DFT results

amorphous SiO₂ with 4.1×10¹⁴ OH/cm², reaction Mo(cht)(CO)3 → Mo(cht)(CO)2* + CO (Mo(cht)(CO)3 = tricarbonyl(cycloheptatriene)molybdenum) at a full inhibitor layer of bis(dimethylamino)dimethylsilane (bound by SiMe2(NMe2)2 + H* → SiC4H12N* + C2H7N; 2.1 per nm²), A = 1.45 nm², P = 10 Pa by transition-state theory on HSE06-D3(BJ)//r2SCAN+rVV10 (remark: not checked against measurements; an unconfirmed saddle; one patch of a glass that a learned potential made; other bonds change too; the slab has a lower form; with estimated vibrations) => log10 of the net rate per site in s⁻¹ at 150 °C, ignoring competing reactions -20.1, log10 of the net rate per site in s⁻¹ at 250 °C, ignoring competing reactions -16.5, log10 of the net rate per site in s⁻¹ at 350 °C, ignoring competing reactions -14.1
bare Mo(110), Al atom (bonded to 3 C, and to 3 Mo of the surface) of intact adsorbed AlMe3, coverage 0.89 per nm² by RPBE ΔSCF on r2SCAN+rVV10 geometries (remark: not checked against measurements; at best metastable, as a reacted form is lower) => core-level Al 2p3/2 binding-energy shift (relative to Al bonded to 3 C in gaseous AlMe3, after adding the adsorbate-free surface's work function) -2.58 eV
gas-phase dissociative electron attachment e⁻ + Mo(NtBu)(NH2)2 → Mo(NH2)2⁻ + NtBu by r2SCAN-D4//ωB97X-D3(BJ) (remark: not checked against measurements; a ground state's spin is unsure) => thermodynamic energy threshold E_thr at 0 K 4.04 eV
hexagonal Lu₅Sn₃ (P6₃/mcm, No. 193), cell and coordinates from the r²SCAN meta-GGA by HSE06 + Boltzmann transport with a constant relaxation time (remark: the same calculation in r2SCAN missed its lab check on Hall coefficients for a constant mean free path; may not be converged) => low-field ordinary Hall constant at 295 K for a field applied along the a direction (positive if hole-like) -18.0 ×10⁻¹⁰ m³/C, low-field ordinary Hall coefficient RH at 295 K for B ∥ c -10.7 ×10⁻¹⁰ m³/C, direction-averaged ordinary low-field Hall coefficient RH at 295 K (negative for electrons) -15.6 ×10⁻¹⁰ m³/C
amorphous indium zinc oxide with an atomic In:Zn ratio of 1:5, O atom (bonded to 1 In and 3 Zn; 3.43 Å from the defect) at interstitial H (charge -1; as H on metal; nearest metals Zn at 1.6 Å, Zn at 1.7 Å, Zn at 2.7 Å, Zn at 2.8 Å and In at 2.8 Å) by r2SCAN (remark: such values missed their lab check; a learned potential made the glass; usually not the lowest form at this charge) => ¹⁷O C_Q 2.98 MHz, electric field gradient asymmetry parameter 0.79
Si₃N₄-on-GaN heterostructure with (11̄00) substrate orientation, model's 2 Si atoms bonded to three N and one H in the amorphous Si3N4 in a stack by PBEsol on HSE06 geometries (remark: atoms' shifts narrowly missed their lab check; one small model of the interface; the frozen core made Si's shifts 12% too large in test molecules) => mean initial-state ΔBE(Si 2p) relative to the a-Si₃N₄ interior average -0.36 eV, lowest initial-state contribution to the silicon 2p chemical shift from the mean peak position inside the amorphous Si₃N₄ -0.53 eV, maximum initial-state Si 2p core-level shift relative to the mean line inside the amorphous Si₃N₄ -0.20 eV
Cu(CH3C(O)CHC(CH2)O) adsorbed on Cu(111) by optB88-vdW//rev-vdW-DF2 (remark: the same calculation in rev-vdW-DF2 missed its lab check) => formation energy w.r.t. Cu(s) + CH₄(g) + H₂O(g) + H₂(g) 5.81 eV
aqueous silicon–oxygen bond hydrolysis facilitated by 1,2-diaminoethane in the Si(CH₃)(OH)₂–OSiH₃ cluster representing a low-κ organosilicate, associative pathway, 3 additional explicit waters, etchant concentration 1 mol/L by ωB97M-V/C-PCM//B3LYP-D4 (remark: this method missed its lab check; the change with temperature is unreliable) => log10 of the Eyring rate constant per bond (s⁻¹) at 80 °C and 1 M etchant 2.2
hydrolysis of the Si–C bond of Si(OH)₃-CH₃ (a low-k organosilicate cluster model) in aqueous solution, 3 further explicit waters, in pure water, a second alternative to the lowest path found, dissociative path by ωB97M-V/C-PCM//B3LYP-D4 (remark: this method missed its lab check) => Δ‡G at 25 °C (greatest increase from the reactants or any preceding local minimum) 216.0 kJ/mol
monoclinic HfO₂ (P2₁/c, No. 14), Ru interstitial, q = +3, S = 1/2, approximately Ci symmetry by r2SCAN on HSE06 geometries => total hafnium spin population 0.00 electrons, total oxygen spin population 0.24 electrons, total ruthenium spin population 0.76 electrons
Ru adatom on the Ru/Si-terminated (110) surface of CsCl-type RuSi, ideal bulk-truncated surface by r2SCAN (remark: not checked against measurements; its lowest form is Ru on Si's site plus Si adatom; uses lower magnetic states in which it wasn't relaxed) => Vineyard prefactor for hopping along [001] 2.1 THz, imaginary frequency at the top of the migration barrier along [001], given as a positive number 2.9 THz
free-standing 1T-PtSe₂ monolayer with an Ti interstitial inside the layer by r2SCAN+rVV10+SOC (remark: such values missed their lab check) => (2+/+) level relative to the valence band maximum -0.81 eV, (2+/+) level's depth below the conduction band minimum 2.20 eV, ε(+2/+1) vs. vacuum -6.56 eV, (+/0) level relative to the valence band maximum 0.14 eV, (+/0) level's depth below the conduction band minimum 1.25 eV, ε(+1/0) vs. vacuum -5.61 eV
(2×2) phase of fcc-site O on Ir(111) at 1/4 ML coverage, Al atom (in CH3Al; bonded to C, and to O and 2 Ir of the surface) of reacted AlHMe2 (split into CH3Al (on Ir and O), H (on Ir) and CH3 (on O)), surface coverage 0.98 nm⁻² by r2SCAN on r2SCAN+rVV10 geometries (remark: other products may be lower) => ground-state Bader charge of Al 2.26 e, Bader charge on core-ionised Al, counting the hole's positive charge 1.91 e, extra electrons in the adsorbate's Bader volumes with the core hole relative to the ground state (overestimate of charge transfer) 1.15
first transition state in the aqueous cleavage of the Si-O bond of SiF3-OGe(OH)3 (a cluster model of SiGe's oxide) by H3PO4, 3 further explicit waters, etchant at 1 mol/L, associative path; at this point: Si-O forms by B3LYP-D4/C-PCM => d(Si–O) for the bond to the leaving group 1.603 Å, abs(ν_imag) 111 1/cm, interatomic distance r(Si-O) for the developing bond 2.309 Å, attack angle relative to the bond to the leaving group 82 deg
AlH₃Cl* + RuCl₃* → RuHCl₃* + AlH₂Cl* on Ru(0001) by optB88-vdW//rev-vdW-DF2 (remark: this method puts whole depositions too far uphill) => ΔE_rxn (species adsorbed separately) -0.19 eV
the gas-phase protolysis Pt(acac)2 + HCl → Pt(acac)Cl + Hacac, Hacac: acetylacetone (enol), acac: acetylacetonate by transition-state theory with Eckart tunneling on PBE0-D3(BJ)//ωB97X-D3(BJ) (remark: the same calculation in ωB97M-V missed its lab check on rates) => common logarithm of the high-pressure limiting rate coefficient in cm³ molecule⁻¹ s⁻¹ at 100 °C -27.5, common logarithm of the high-pressure limiting rate coefficient in cm³ molecule⁻¹ s⁻¹ at 200 °C -24.4, common logarithm of the high-pressure limiting rate coefficient in cm³ molecule⁻¹ s⁻¹ at 300 °C -22.4, common logarithm of the high-pressure limiting rate coefficient in cm³ molecule⁻¹ s⁻¹ at 400 °C -20.9
2H-WSe₂, pair made of P incorporated on the Se sublattice and a missing Se atom, 2H phase, at the experimental lattice parameters, q = -1 by r2SCAN => Bader charge of one W atom 1.9 Å from the defect center 0.89 e, average Bader charge of 2 Se atoms 2.7 Å from the defect center -0.56 e, Bader charge of one W atom 2.9 Å from the defect center 0.91 e, Bader charge of one W atom 3.0 Å from the defect center 1.04 e, Bader charge of one W atom 3.6 Å from the defect center 0.90 e, Bader charge of one Se atom 3.7 Å from the defect center -0.53 e
dissociation of rearranged CrH₂⁺ into CrH and H⁺ in the gas phase by ωB97M-V//ωB97X-D3(BJ) (remark: not checked against measurements) => E_diss at 0 K 9.19 eV
hexagonal AlN (P6₃mc, No. 186), substitutional Zr on the Al site at the (112̄0) prismatic stacking fault, shift vector 1/2[11̄01], supercell charge +1 by r2SCAN => Bader charge of Zr at the site nearest the fault plane 2.31 e, nearest-neighbour distance of Zr at the site closest to the fault plane 2.042 Å, Bader charge of Zr far from the fault 2.31 e, nearest-neighbor distance of Zr far from the fault 2.037 Å
amorphous Al₂O₃ with 7.2×10¹⁴ OH/cm², isopropoxodimethylaluminium adsorbed on a full inhibitor layer of acetylacetone (enol) (bound by Hacac + OH* → C5H7O2* + H2O; 3.6 per nm²), less one molecule per cell,, surface cell area 1.11 nm² by transition-state theory on ωB97M-V//r2SCAN+rVV10 (remark: not checked against measurements; a better pose may have been missed; one patch of a glass that a learned potential made; the slab has a lower form; with estimated vibrations) => Arrhenius Ea for molecular desorption at 250 °C 1.42 eV, 150 °C rate constant for desorption as the intact molecule, as log10(k/s⁻¹) 3.6, 250 °C rate constant for desorption as the intact molecule, as log10(k/s⁻¹) 6.9, 350 °C rate constant for desorption as the intact molecule, as log10(k/s⁻¹) 9.1
gaseous Ti(NMe2)(OH)3 by PBE0-D3(BJ) => molecular dipole 1.40 D, HOMO energy level -6.50 eV, computed ε_LUMO − ε_HOMO 5.59 eV, ZPE 316.4 kJ/mol, standard molar entropy S°_m(298 K) 442 J/(mol K), harmonic wavenumber of the most intense infrared absorption 3951 1/cm
gaseous ZrCl(OH)⁻, doublet, anion of: chloro(hydroxo)zirconium by ωB97X-D3(BJ) => Zr–Cl interatomic distance 2.453 Å, Zr–O interatomic distance 1.960 Å, bond angle ∠(Cl–Zr–O) 179 deg
clean TiN(100) surface, ordered monolayer of the phosphonic acid C8H19O3P (R-PO(OH)2 → RPO3H* + ½ H2, R = octyl), molecular coverage 3.2 nm⁻², 2 per periodic cell by optB88-vdW on rev-vdW-DF2 geometries (remark: not checked against measurements) => SAM formation energy per molecule vs the unfunctionalized surface and gas-phase precursor (negative if exothermic) -4.02 eV
3C-SiC, Ca incorporated on the Si sublattice, defect density 1e20 cm-3, +1 charge state, 3 unpaired spins, electron-phonon scattering not included by r2SCAN + T-matrix and Boltzmann transport (remark: this method missed its lab check on dopants that give free carriers; the defect's scattering is probably a little low; leaves out scattering by the defect's spin or reorientation; may not be converged in the phonon mesh) => lattice thermal conductivity (T = 300 K, boundary mean free path Λb = 20 nm) 28.6 W/(m K), lattice thermal conductivity (T = 300 K, boundary mean free path Λb = 100 nm) 60.1 W/(m K), lattice thermal conductivity (T = 300 K, boundary mean free path Λb = 1000 nm) 92.7 W/(m K)
8-formula-unit anatase TiO₂ cell containing 2 substitutional Ga_Ti and 2 interstitial Li_i, lowest-energy arrangement identified, zero stress, space group P1̄ by r2SCAN+rVV10 (remark: not checked against measurements) => fraction of O character at the top of the valence band 0.97, Ti weight at the conduction band minimum (CBM) 0.98
rhombohedral AgInSe₂ (R3̄m, No. 166), cell and coordinates from the r²SCAN meta-GGA by r2SCAN+SOC + Boltzmann transport with a constant mean free path (remark: not checked against measurements; it has a gap, or nearly one, in some functional, so may be no metal; the lattice has imaginary phonons at 295 K in one or more functionals) => transverse orbital magnetoresistance ratio averaged over three axes for field times mean free path of 100 T nm 4.4 %, transverse orbital magnetoresistance ratio averaged over three axes for field times mean free path of 1000 T nm 230 %, orbital Δρ∥/ρ0 averaged over three axes at Bℓ = 100 T·nm 2.1 %, orbital Δρ∥/ρ0 averaged over three axes at Bℓ = 1000 T·nm 44 %
dissociation of adsorbed SiH₃CH₃ into SiH₂CH₃* and H* on Si-terminated C54 TiSi₂(111) by rev-vdW-DF2 (remark: not checked against measurements) => ΔE_rxn (species adsorbed separately) -0.37 eV
gas-phase ligand exchange ScCp3 + AlH3 → ScHCp2 + AlH2Cp by ωB97X-D3(BJ) => length of the reacting Sc–C bond in the first reactant 2.51 Å, Sc–C Mayer bond order in the first reactant (reacting bond) 1.66, Sc Hirshfeld charge (first reactant) 0.43 e, d(Al–H) of the reacting bond in the second reactant 1.59 Å, Al–H Mayer bond order in the second reactant (reacting bond) 0.95, charge on the aluminum centre in the second reactant by Hirshfeld partitioning 0.49 e
gas-phase ion-pair dissociation e⁻ + ReOCl₂ → ReCl₂⁺ + O⁻ + e⁻ by ωB97M-V//ωB97X-D3(BJ) (remark: not checked against measurements) => thermodynamic energy threshold E_thr at 0 K 13.86 eV
fluorine-passivated wurtzite ZnO(101̄0) with 11.9 fluorine atoms per nm², reaction Zn* + PEt3(g) → Zn(PEt3)* at a top Zn atom (originally bonded to 4 F and 1 O), 1.34 nm² supercell by HSE06-D3(BJ)//r2SCAN+rVV10 (remark: not checked against measurements; a state may be metastable; the surface is metastable, as it has a lower form) => ligand uptake energy (negative = exothermic) -1.64 eV
Si dangling bond backed by two Si and one Ge near the interface of the HfO₂/SiO₂ stack on Si₀.₇₅Ge₀.₂₅(001) strained to Si, 0.4 Å into the Si0.75Ge0.25 from interface 1, the upper (001) face of Si0.75Ge0.25 against SiO2, total charge +1, reaction: Si-H → bare Si + H in a nearby bond by HSE06 (remark: one path at one site in one model; this method missed its lab check) => energy of the transition state relative to the neutral passivated site alone and a hole at the valence edge of Si0.75Ge0.25 2.53 eV
monoclinic InGaZnO₄ (P2/m, No. 10), pair made of Si incorporated on the Ga sublattice and a missing O atom, cation-ordered structure, O site coordinated by 1 Ga + 3 In, average distance 2.15 Å, total magnetic moment 1 μB for q = +2 and 0 μB for q = +1, metastable configuration for q = +1 by r2SCAN (remark: one charge is never the lowest (negative U); the pair isn't bound at some charges; such values missed their lab check) => E_rel (q = +2, from the q = +1 geometry) 0.77 eV, SHR in charge state +2, from the geometry of charge state +1 37, ħω_eff, charge state q = +2, along the +2/+1 configuration coordinate 15 meV, ħω_eff, charge state q = +1, along the +2/+1 configuration coordinate 17 meV, luminescence band width at 0 K for capture of a hole by the defect with charge +1 0.42 eV